First-principles data

* Cu<sub>2</sub>Al<sub>2</sub>TeS<sub>3</sub> (C2): r2SCAN meta-GGA (remark: signs depend on the cell's orientation) d<sub>14</sub> (SHG) -2.80 pm/V, d<sub>23</sub> (SHG) 1.03 pm/V